Calculated properties

- InGaZnO4 (P2/m, #10), complex formed by a substitutional aluminum impurity at the zinc site and a substitutional nitrogen impurity at the oxygen site (AlZn–NO), Ga and Zn ordered in rows, charge +1, spin 1/2, on the O site with 2 Ga and 2 Zn at a mean 2.03 Å, about Cs symmetry, nucleus: N with 1 Al at 1.91 Å and 2 Ga at 1.96 to 1.97 Å, part of the defect and with the most spin: r²SCAN on HSE06 geometries (remark: in a test radical the isotropic part was over 25% off the all-electron value) isotropic ¹⁴N hyperfine coupling a 56.9 MHz, axial ¹⁴N hyperfine coupling b (A∥ = a + 2b) 38.8 MHz
- amorphous InGaZnO4 with an amorphous Al2O3 overlayer, O atom (bonded to 2 Al at 1.70 to 1.77 Å with an angle of 133°; 2.2 Å from the defect's centre; 2.2 Å into the amorphous Al2O3 from the interface) at an O vacancy (charge 0; 0.4 Å into the amorphous Al2O3 from the interface) in a stack: HSE06 ΔSCF (remark: atoms' shifts narrowly missed their lab check; one small model of the interface; includes a wider rearrangement of the stack; not converged with the cell's size) core-level O 1s binding-energy shift (relative to the same atom without the defect) -0.85 eV
- cyclo[CH(SiI3)CHCHCHCH] adsorbed on Si-terminated CoSi2(111): optB88-vdW//rev-vdW-DF2 (remark: the same calculation in rev-vdW-DF2 missed its lab check) adsorption energy (negative if bound) -1.22 eV, formation energy (against HI(g), SiH4(g), CH4(g) and H2(g)) 2.49 eV
- *BH2N(C(CH3)(NCH3))(CH3) → *Me-amd + *BH2 over Ru(10-11), Me-amd: N,N'-dimethylacetamidinate: rev-vdW-DF2 B-N distance in the transition state (breaking bond) 2.35 Å, magnitude of the transition state's imaginary frequency (rigid slab) 253 cm-1, net Bader charge on the adsorbate in the transition state -0.77 e, zero-point correction to the forward barrier -0.10 eV
- GaAs (F-43m), ordered alloy with Si on 1 of 8 As sites, neutral Ga8As7Si cell of symmetry F-43m, in tension along [111], other stresses relaxed: r2SCAN volume change (at 15% tensile strain) 10.6 %, volume change (at 16.6% tensile strain) 12.1 %, volume change (at 17.5% tensile strain) 13.0 %, volume change (at 18.8% tensile strain) 14.2 %, volume change (at 20% tensile strain) 15.5 %
- amorphous Al2SiO5, reaction Si-O + NH3 → Si-NH2 + H-O of one molecule with one Si-O bond, at one 1.6 Å bond picked for a low product, with the attacked Si bonded to 4 O, and the leaving O to 1 Si and 1 Al at an angle of 156° to the bond, with the molecule beside it, before it reacts: r²SCAN+rVV10 (remark: a learned potential made the glass; other bonds change too) distance from the attacked Si to the leaving O 1.60 Å, distance from the attacked Si to the molecule's N 4.78 Å, distance from the molecule's N to the transferred H 1.02 Å, distance from the leaving O to the transferred H 3.71 Å
- bare ruthenium(0001) versus amorphous SiO2, OH coverage 4.1 nm⁻², initial uptake of MoO2Br2 with no inhibitor, p_precursor = 10 Pa: transition-state theory on rev-vdW-DF2//r²SCAN+rVV10 (no better than guessing on published processes) (remark: this method missed its lab check on sticking probabilities; first steps on ideal surfaces, not a film's selectivity; one patch of a glass that a learned potential made; the limits are for a further step that takes 1 s or no time; the slab has a lower form; this approach missed its lab check on selectivity; uptake on Ru(0001) may be too high) lower limit of log10 of the uptake rate on Ru(0001) over that on SiO2 (250 °C) 3.4, lower limit of log10 of the uptake rate on Ru(0001) over that on SiO2 (400 °C) 3.8, lower limit of log10 of the uptake rate on Ru(0001) over that on SiO2 (550 °C) 4.0, upper limit of log10 of the uptake rate on Ru(0001) over that on SiO2 (250 °C) 6.5, upper limit of log10 of the uptake rate on Ru(0001) over that on SiO2 (400 °C) 6.2, upper limit of log10 of the uptake rate on Ru(0001) over that on SiO2 (550 °C) 6.0
- SiOCH model surface of methylated a-SiO2 (2.8 Si-CH3/nm², 1.4 OH/nm²), reaction O-H* + Mo(MeCp)(CO)2(NO) → O-Mo(CO)2(NO)* + MeCpH (Mo(MeCp)(CO)2(NO) = dicarbonyl(methylcyclopentadienyl)(nitrosyl)molybdenum), 1.45 nm² surface unit cell: HSE06-D3(BJ)//r²SCAN+rVV10 (remark: r2SCAN+rVV10 missed its lab check on barriers; one patch of a glass that a learned potential made; the slab may have a lower form) activation barrier (from the adsorbed state) 1.43 eV, transition-state energy (relative to the separated reactants) 0.51 eV
- beta-Si3N4 (P63/m), interstitial O, in the growth that favours it most, with chemical potentials relative to the elements of -3.86 eV for O: r²SCAN with HSE06 band edges (remark: a lower state may be missing; not checked against measurements) formation energy with Fermi level at valence band top (charge +2) 5.57 eV, formation energy with Fermi level at valence band top (charge +1) 5.44 eV, formation energy with Fermi level at valence band top (charge 0) 5.55 eV, formation energy with Fermi level at valence band top (charge -1) 7.93 eV, formation energy with Fermi level at valence band top (charge -2) 10.65 eV, formation energy with Fermi level in mid gap 4.89 eV
- Pca2₁ HfO2 with 6.25% Al on cation sites, compensated by vacancies on 1.56% of O sites, (111) thin film under +1% biaxial strain, one quasirandom Hf30Al2O63 supercell: PBEsol (remark: not checked against measurements) mean static permittivity (at fixed strain) 24.3, static permittivity normal to the film (at fixed strain) 25.3, mean optical permittivity 5.02, static permittivity along the long axis a (at fixed strain) 20.5, static permittivity along b (at fixed strain) 25.8, static permittivity along the polar axis c (at fixed strain) 26.7
- Si-I, complex formed by a substitutional carbon impurity and a substitutional nitrogen impurity (CSi–NSi), q = -1, C3v: HSE06 at r²SCAN's lattice mean distance from C to 3 Si neighbours (for the defect's C, 64-site cell, one k-point) 1.871 Å, mean distance from N to 3 Si neighbours (for the defect's N, 64-site cell, one k-point) 1.836 Å
- amorphous indium gallium zinc oxide with an atomic ratio of In:Ga:Zn = 3:1:2, O atom (bonded to 1 In and 2 Zn; 2.93 Å from the defect) at interstitial H (charge -1; as a hydroxyl; nearest metals Zn at 2.2 Å, In at 2.4 Å, In at 2.6 Å, In at 2.7 Å and Ga at 3.0 Å): LAK on r²SCAN geometries (remark: such values missed their lab check; a learned potential made the glass; metals trap two of the electrons, and in HSE06 such forms are almost never as stable as charge +1) quadrupole coupling C_Q of ¹⁷O 2.40 MHz
- SiH2(NEt2)2 adsorbed on fluorinated wurtzite ZnO(10-10), with 11.9 F per nm², undissociated, 0.50 molecules/nm²: RPBE-D3//r²SCAN+rVV10 (remark: not checked against measurements; the surface is metastable, as it has a lower form; a bond of the surface opens) adsorption energy (negative if bound) -1.57 eV
- GaN(0001) with 75% of the surface Ga atoms terminated by OH and 25% by H2O, after replacement of 8.6 OH/nm² with Cl, surface unit cell of 1.05 nm²: r²SCAN+rVV10 (remark: a rebuilt layer, which a real surface needn't reach; the polar slab has an unscreened field; the starting surface has a lower form) mean Bader charge before the modification (lifted surface Ga bonded to 2 Cl of the added atoms) 1.74 e, mean Bader charge after the modification (lifted surface Ga bonded to 2 Cl of the added atoms) 1.83 e
- S adsorbed on Al/Ir-terminated IrAl(110), S areal density 2.0 nm⁻², minimum-energy site: rev-vdW-DF2 vibrational frequency of S in the fixed host (lowest of three modes) 201 cm⁻¹, vibrational frequency of S in the fixed host (middle of three modes) 229 cm⁻¹, vibrational frequency of S in the fixed host (highest of three modes) 326 cm⁻¹
- amorphous TiO2 with 4.1 OH per 100 Å² of surface, reaction O-H* + Ru(EtCp)2 → O-Ru(EtCp)* + EtCpH (Ru(EtCp)2 = bis(ethylcyclopentadienyl)ruthenium) at a full inhibitor layer of butanethiol (bound by BuSH + OH* → C4H9S* + H2O; 2.7 per nm²), supercell area 1.46 nm², p_gas = 10 Pa: transition-state theory on HSE06-D3(BJ)//r²SCAN+rVV10 (remark: not checked against measurements; an unconfirmed saddle; one patch of a glass that a learned potential made; the separated products may be too high; with estimated vibrations) log10 of the net rate per site in s⁻¹, ignoring competing reactions (150 °C) -23.3, log10 of the net rate per site in s⁻¹, ignoring competing reactions (250 °C) -19.2, log10 of the net rate per site in s⁻¹, ignoring competing reactions (350 °C) -16.3
- the reaction Al(CH2CHCH2)Cl2* → AlCl2* + CH2CHCH2* on Al/Rh-terminated RhAl(110): rev-vdW-DF2 Al-C distance in the transition state (breaking bond) 2.90 Å, magnitude of the transition state's imaginary frequency (rigid slab) 110 cm-1, net Bader charge on the adsorbate in the transition state -0.19 e, zero-point correction to the forward barrier -0.02 eV
- tetragonal (P42/nmc) Hf0.5Zr0.5O2 with Gd on 3.12% of the cation sites and Ta on 3.12% of the cation sites, stress-free, one quasi-random Hf15Zr15GdTaO64 cell: HSE06 (remark: the same calculation in r2SCAN+rVV10 missed its lab check; the cell is held, and may deform if free; functionals disagree widely) mean static permittivity (at fixed strain) 83.7, lowest principal static permittivity (at fixed strain) 18.8, middle principal static permittivity (at fixed strain) 105.9, highest principal static permittivity (at fixed strain) 126.4
- reaction Cu(cyclo[CH2CH2CHCHCH2CHCHCH])(hfac)* → Cu(hfac)* + cyclo[CH2CH2CHCHCH2CHCHCH]* on Al-terminated θ-CuAl2(001), hfac: hexafluoroacetylacetonate: rev-vdW-DF2 (remark: the saddle has no imaginary mode on a rigid slab; further bonds break past the saddle) Cu-C distance in the transition state (breaking bond) 3.55 Å, net Bader charge on the adsorbate in the transition state -3.79 e, zero-point correction to the forward barrier -0.03 eV
- reaction Co(CO)* → Co* + CO* on Co/Si-terminated CoSi(100) precovered with 9.4 SiCl per nm², 1.17 nm² surface supercell: optB88-vdW//rev-vdW-DF2 (remark: this method puts whole depositions too far uphill; the layer rearranges into a higher form than its reference, and a lower one may exist) reaction energy (each species adsorbed separately) 0.34 eV
- rutile TiO2, (111) film strained 25% of the way to the lattice of RuO2, space group C2/m, the ideal rutile cell's axes a ≤ b, single domain at 0 K and fixed strain: LDA (remark: the same calculation in r2SCAN+rVV10 missed its lab check; undoped rutile TiO2 comes out much too soft) permittivity between fields of ±1 MV/cm (normal to the film) 227, polarization induced by 1 MV/cm (normal to the film) 20.01 μC/cm², energy density stored at 1 MV/cm (normal to the film) 8.80 J/cm³
- β-Ga2O3 (C2/m) with 8.33% Hf occupancy of the Ga sublattice (N_Hf = 3.2×10²¹ cm⁻³), periodic neutral impurity centers, 6 O in the first coordination shell, pristine r2SCAN lattice vectors, non-SOC calculation: r2SCAN (remark: the same calculation in HSE06 missed its lab check) rise of the absorption edge (undoped host with as many electrons in rigid bands) 1.910 eV, optical effective mass (undoped host with as many electrons in rigid bands) 0.593 m_e, unscreened plasma energy (undoped host with as many electrons in rigid bands) 2.72 eV
- Y single atom on defective free-standing 1H-MoS2 monolayer with a seven-atom vacancy (1 Mo + its 6 S neighbours): RPBE on r²SCAN+rVV10 geometries (remark: not checked against measurements; the empty opening is metastable; leaving the opening costs more) barrier to pass through the sheet from where it lands 0.74 eV
- tetragonal P42/nmc phase of ZrO2 with Al (6.25% of cation sites) and Ga (6.25% of cation sites), charge-balanced by vacancies on 3.12% of the O sublattice, unstressed, disorder represented by a single Zr28Al2Ga2O62 quasirandom cell: r2SCAN (remark: not checked against measurements; the tetragonal cell is distorted, and is tetragonal only on average) shortest edge of the pseudocubic cell 5.062 Å, middle edge of the pseudocubic cell 5.085 Å, longest edge of the pseudocubic cell 5.196 Å